{"compound": "Ti2VAu", "space_group": "P42/mmc", "method": "PET-MAD-S 1.6 (machine-learned potential)", "min. optical phonon freq. at Γ (imag. as negative) [cm-1]": 96.99}
{"compound": "K4Ca4Bi3As", "space_group": "I4mm", "method": "DFT-PBEsol", "remark": "doubtful", "average ε_∞": 6.874, "zero-frequency electronic refractive index (directional average)": 2.622}
{"compound": "ordered Mg0.5Cd0.5S0.5Te0.5", "space_group": "R3m", "method": "PET-MAD-S 1.6 (machine-learned potential)", "ΔE_f [eV/atom]": -1.0}
{"compound": "Ag2Zr2Zn", "space_group": "I4/mmm", "method": "DFT-PBEsol", "bulk elastic modulus [GPa]": 113}
{"compound": "CdB2GeO6", "space_group": "R-3", "method": "MACE-MPA-0 (machine-learned potential)", "ΔE_f [eV/atom]": -2.1}
{"compound": "Lu3Ni2O6", "space_group": "I4/mmm", "method": "PET-OMat-S (machine-learned potential)", "min. optical phonon freq. at Γ (imag. as negative) [cm-1]": -37.89}
{"compound": "TaMo3S4Se2Te2", "space_group": "P3m1", "method": "rVV10", "DOS within ~0.4 eV of E_F [states/eV per atom]": 0.369, "G_Hill [GPa]": 27.41, "Young's modulus (Voigt–Reuss–Hill average) [GPa]": 69.68, "c11 [GPa]": 150.1, "c12 [GPa]": 56.28, "c13 [GPa]": 13.10}
{"compound": "1T-titanium(IV) sulfide", "system": "under uniaxial strain of -1% in the [11-20] direction", "method": "DFT (LDA)", "min. optical phonon freq. at Γ (imag. as negative) [cm-1]": 197.6}
{"compound": "ZrAg2In4", "space_group": "P4/mmm", "method": "DFT-PBEsol", "cell volume per atom [Å³/atom]": 21}
{"compound": "GeSi10C", "space_group": "P3m1", "system": "-0.75% equibiaxial strain in (11-20)", "method": "MACE-MPA-0 (machine-learned potential)", "energy relative to the unstrained structure [meV atom⁻¹]": 1.116, "direction-averaged in-plane stress σ_ip (positive for tension) [GPa]": -1.262}
{"compound": "In3Ga2Al2P7", "space_group": "I-4m2", "method": "DFT (LDA)", "cell volume per atom [Å³/atom]": 22}
{"compound": "AgBi3O6", "space_group": "P2/m", "system": "lattice parameters set to CuBi3O6 values", "method": "DSH", "theoretical minimum direct energy gap [eV]": 2.128}
{"compound": "Sn6Se2TeS3", "space_group": "C2", "method": "DFT-PBEsol", "cell volume per atom [Å³/atom]": 26}
{"compound": "Na2NiZnO4", "space_group": "P2/m", "system": "+2.4% uniaxial strain along [100]", "method": "vdW-DF-C09", "DOS within ~0.2 eV of E_F [states/eV per atom]": 0.300}
{"compound": "ScTi5", "space_group": "P-62m", "system": "on the lattice of ScZr5", "method": "DFT-PBEsol", "theoretical band gap [eV]": 0.0}
{"compound": "BaPdO3", "space_group": "P63mc", "method": "rSCAN", "theoretical minimum direct energy gap [eV]": 1.992}